glassy SiO_x at x = 1.5 (Si₄₄O₆₆ structural model), reaction Si-Si + HF → Si-F + H-Si of one molecule with one Si-Si bond, lowest among the bonds of this kind examined by r²SCAN on r²SCAN+rVV10 geometries (remark: barely checked against measurements; the glass is a bond-switching model; probably about 0.2 eV too low, to judge by coupled cluster on molecules) => transition-state energy (relative to the free gas and the empty glass) 0.68 eV
Ru(acac)3 adsorbed on β-Si3N4(0001) with 6.0 NH2 and 6.0 NH per nm², coverage 0.67 per nm², intact by HSE06-D3//r²SCAN+rVV10 (remark: not checked against measurements) => adsorption energy (negative if bound) -1.10 eV
an isolated pair of neutral Sb and Ir atoms, lowest electronic state found, spin-unrestricted by scalar-relativistic r²SCAN (remark: spin-contaminated, so the true ground state's may differ) => net number of unpaired spins (0.6 Å apart) 0.00
tantalum arsenide (space group I4₁md, No. 109), unsupported nanowire of diameter 0.6 nm with its axis along [110], made, periodic Ta₄As₄ cell of 8 atoms, current parallel to the wire, at 300 K by RPBE on rescaled r²SCAN geometries (remark: not checked against measurements; partly reconstructed from the ideal cut) => ballistic conductance (Fermi level shifted by -0.2 eV) 3.01 G₀, ballistic conductance (Fermi level shifted by -0.1 eV) 3.00 G₀, ballistic conductance (Fermi level shifted by +0.1 eV) 3.00 G₀, ballistic conductance (Fermi level shifted by +0.2 eV) 2.93 G₀
low-density a-InGaZnO₄ model with ρ = 5.53 g·cm⁻³, O atom (bonded to 2 In and 3 Zn; to 1 In and 3 Zn without the defect; 3.58 Å from the defect) at interstitial H (charge +1; as a hydroxyl; nearest metals In at 2.5 Å, Zn at 2.6 Å, In at 2.6 Å, Zn at 2.7 Å and Ga at 2.9 Å) by HSE06 on r²SCAN geometries (remark: such values missed their lab check; a learned potential made the glass; includes a lasting rearrangement of the glass) => quadrupole coupling C_Q of ¹⁷O -2.17 MHz
gas-phase abstraction reaction of Al(C₂H₅)₃ with OH to give Al(C₂H₄)(C₂H₅)₂ and H₂O by PBE0-D3(BJ)//ωB97X-D3(BJ) => reaction enthalpy at 298 K -134.1 kJ/mol
TaSi2 (space group P6222), O on Si's site at the stacking fault on (0001), with a shift of 1/6[2-1-10] by PBEsol on r²SCAN geometries (remark: not checked against measurements; a lower structure may be missing) => segregation energy (on the site nearest the fault plane, negative if bound) -0.037 eV, segregation energy (on the lowest site near the fault, negative if bound) -0.233 eV
OH on Cl-precovered Rh(111) (7.0 Cl/nm²), simulation cell of 1.01 nm² in the surface plane by rev-vdW-DF2 (remark: this method missed its lab check on clean surfaces) => formation energy (against H2O(g) and H2(g)) 0.61 eV, change in adsorption energy from the clean surface (positive if weaker) 0.62 eV
gaseous Ir(EtCp)(C2H4)2⁺, doublet, cation of: (ethylcyclopentadienyl)bis(ethylene)iridium by ωB97X-D3(BJ) => shortest Ir-C distance (center to ligand) 2.168 Å, longest Ir-C distance (center to ligand) 2.237 Å, C2H4-Ir-C2H4 angle 94 degrees, smallest C2H4-Ir-EtCp angle 130 degrees, largest C2H4-Ir-EtCp angle 132 degrees
clean (110) facet of W, reaction Hf(MeCp)2Me(OMe) → Hf(MeCp)2(OMe)* + Me* (Hf(MeCp)2Me(OMe) = methoxo(methyl)bis(methylcyclopentadienyl)hafnium), in-plane cell area 1.13 nm², pressure of the gas 10 Pa by transition-state theory on r²SCAN+rVV10 (remark: this method missed its lab check on sticking probabilities; a lower path may exist; crowded by its periodic images; the adsorbed molecule has a nearly broken bond; the saddle may be that of another motion) => log10 of the prefactor of the reaction from the adsorbed state in s⁻¹ (250 °C) 12.5, log10 of the rate constant of the reaction from the adsorbed state in s⁻¹ (250 °C) 12.3
decomposition of adsorbed Al(CH₃)Cl to adsorbed AlCl and adsorbed CH₃ on the Cu(111) surface by r²SCAN+rVV10//rev-vdW-DF2 (remark: this method puts whole depositions too far uphill) => reaction energy (each species adsorbed separately) 0.38 eV
Hf_Al at the 180° domain wall parallel to (21-30) in hexagonal wurtzite AlN, wall: IDB*, kink spacing: 2½ cells, step: motion of these kinks, biaxial strain normal to polar axis: -2%, defect charge: +1, wall area per defect: 81 Å² by r²SCAN on r²SCAN+rVV10 geometries (remark: not checked against measurements) => barrier for the same area of wall without the defect 1.248 eV